DFT results

Task: estimate the HSE06 result for alpha-B3LaO6.
Answer: calculated least direct gap 7.41 eV and calculated band gap with spin-orbit coupling 7.42 eV

Q: What does r2SCANh give for Mg5N4Zn [Pmmn]?
A: The calculated least direct gap is 2.18 eV, the density is 3.35 g/cm³ and the energy above competing phases is 96 meV/atom.

Task: estimate the HSE06+D3 result for AlAsO3 [Pnma].
Answer: calculated least direct gap 5.01 eV, calculated band gap with spin-orbit coupling 4.88 eV, density 5.22 g/cm³ and energy above competing phases 223 meV/atom

Task: estimate the HSE06 result for Lu3SbO7 [Cmcm].
Answer: calculated least direct gap 4.93 eV and calculated band gap with spin-orbit coupling 4.62 eV

Q: What does HSE06 give for P5Tb [P21/m] (remark: 4f levels left out)?
A: The calculated least direct gap is 1.37 eV and the calculated band gap with spin-orbit coupling is 0.62 eV.

Task: estimate the HSE06 result for HP3-S2Si.
Answer: calculated least direct gap 4.15 eV

Q: What does HSEsol give for Mg2O3Zn [P-3m1]?
A: The calculated least direct gap is 5.20 eV, the density is 4.86 g/cm³ and the energy above competing phases is 34 meV/atom.

Q: What does HSE06 give for Br6HfNi [P-31c]?
A: The calculated least direct gap is 3.73 eV.

Task: estimate the HSE06 result for Ba2ZnGe2S7 [P-421m].
Answer: calculated least direct gap 2.89 eV and calculated band gap with spin-orbit coupling 2.85 eV

Task: estimate the HSE06 result for wurtzite ClLi.
Answer: calculated least direct gap 7.40 eV
Measurements on ClLi (rock salt, Fm-3m) find a band gap of 9.4 eV (mostly low-temperature values).

Q: What does HSE06 give for O4SnZn2 [I-42d]?
A: The calculated least direct gap is 2.69 eV and the calculated band gap with spin-orbit coupling is 2.69 eV.

Task: estimate the HSE06 result for calcioaravaipaite (AlCa2F9Pb).
Answer: calculated least direct gap 7.41 eV

Q: What does HSE06 give for Pb2Rb2Se3 [P21/c]?
A: The calculated least direct gap is 1.99 eV.

Task: estimate the HSE06 result for In6IrO12 [R-3].
Answer: calculated least direct gap 1.91 eV and calculated band gap with spin-orbit coupling 1.70 eV

Task: estimate the HSE06 result for CuLaSTe [P21/c].
Answer: calculated least direct gap 1.06 eV and calculated band gap with spin-orbit coupling 0.87 eV

Q: What does B3LYP give for antifluorite GeMg2?
A: The calculated least direct gap is 2.03 eV, the density is 3.06 g/cm³ and the energy above competing phases is -136 meV/atom.
Experiment gives it a smallest direct gap of 1.64 eV and a density of 3.08 g/cm³ (antifluorite).